Formula; Symmetry; Method; d_min(In–first shell) [Å]; Longest In–neighbour distance in the first coordination sphere [Å]
In2Ga4SeS5; Cm; r2SCAN+D3(BJ); 2.494; 2.605
GaInTa4; No. 12; r²SCAN; 2.936; 2.964
Al3InSTe5; No. 8; r2SCAN+rVV10; 2.737; 2.848
wolframite-type indium tantalate; -; PBEsol; 2.132; 2.228
AlIn5P6; No. 6; HSE06; 2.526; 2.590
In2CdCu2Se5; No. 8; r²SCAN; 2.587; 2.651
CrInO2; No. 12; r²SCAN; 2.253; 2.253
Bi4InAlSe8; No. 10; r²SCAN; 2.744; 2.828